First-principles data

## mercury zinc sulfide (Hg<sub>2</sub>Zn<sub>5</sub>S<sub>7</sub>) in R3m, No. 160
r²SCAN results
crystal density: 5.313 g/cm3
average nearest-neighbor distance ⟨d<sub>NN</sub>⟩: 2.369 angstrom
lattice parameter along the a axis: 3.892 angstrom
unit-cell edge length c: 68.09 angstrom
average distance from the Hg site to its 4 nearest neighbors: 2.520 angstrom

## Cd-Ir-Al compound Cd<sub>5</sub>Ir<sub>6</sub>Al in Immm, No. 71
HSE results
density of electronic states g(E) within roughly 0.4 eV on either side of the Fermi level: 0.412 states/eV per atom

## ordered Ti<sub>0.25</sub>Zr<sub>0.75</sub>SSe in P3m1, No. 156, uniaxial strain ε = +0.5% along [1-100]
r2SCAN+D3(BJ) results
volume per atom: 23.3 Å3/atom

## TaLaSrBaO<sub>6</sub> in Cm, No. 8, uniaxial strain ε = +1.5% along [001]
r²SCAN results
strain energy: 1.815 meV per atom
axial stress under uniaxial loading (tensile positive): 2.596 GPa

## silicon diselenide in P-3m1, No. 164, uniaxial strain ε = -1% along [11-20]
rev-vdW-DF2 results
calculated band gap: 0.22 eV
measured: unstrained SiSe2 (phase not stated): band gap = 2.4 eV

## PbGe<sub>3</sub>Te<sub>4</sub> in R3m, No. 160, under 3 GPa pressure
HSE results
photon energy at which the absorption coefficient reaches 10 μm⁻¹: 1.260 eV
optical reflectivity at a wavelength of 589 nm: 62.01 %
optical constant n at 589 nm: 5.308
Im(ñ) at 589 nm: 4.013
optical constant n at 193 nm: 1.505
Im(ñ) at 193 nm: 2.143

## Mn-Co-Pt-Ni compound Mn<sub>2</sub>Co<sub>3</sub>Pt<sub>4</sub>Ni<sub>3</sub> in P2/m, No. 10, +4.5% biaxial strain parallel to (001)
MACE-MPA-0 (machine-learned potential) results
volume per atom: 13.4 Å3/atom

## HgCuAgGeTe<sub>4</sub> in P1, No. 1
PET-OMat-S (machine-learned potential) results
volume per atom: 31.5 Å3/atom

## ordered CdSe<sub>0.5</sub>Te<sub>0.5</sub> in Pmmn, No. 59
OFR2 results
volume per atom: 24.8 Å3/atom

## Sc-Pd-Ga compound Sc<sub>5</sub>PdGa<sub>4</sub> in P4/mmm, No. 123
GGA-PBEsol results
remark: without LO-TO splitting
highest phonon wavenumber at q = 0 (without LO–TO splitting): 261 cm⁻¹

## Cr2VNb2N5 in P-1, C2/m order
r²SCAN results
net spin moment: 0.64 μ_B/atom

## MnAuAg in I4mm
GGA-PBEsol results
lowest zone-centre optic mode frequency (negative when imaginary): 133.2 cm⁻¹

## ordered Hg<sub>0.25</sub>Mg<sub>0.75</sub>S in R3m, No. 160
AM05 results
CBM effective mass: 0.20 m0

## indium gallium aluminum antimonide (In<sub>3</sub>GaAl<sub>2</sub>Sb<sub>6</sub>) in Pmm2, No. 25
PET-MAD-S 1.6 (machine-learned potential) results
lowest zone-centre optic mode frequency (negative when imaginary): 35.55 cm⁻¹

## ordered Ga<sub>0.5</sub>Al<sub>0.5</sub>As in Pmm2, No. 25
r²SCAN results
formation energy from the elements: -0.54 eV/atom

## Mn-Pd-Au compound MnPd<sub>6</sub>Au<sub>2</sub> in C2/m, No. 12
r²SCAN results
net spin moment: 0.61 μ_B/atom